{"compound": "one Ru adatom on free-standing monolayer h-BN carrying a single Stone-Wales defect", "system": "deposited from above, final relaxed position", "method": "r2SCAN+rVV10", "remark": "this method missed its lab check; the atom heals the defect", "height above the sheet's mid-plane [Å]": 1.80}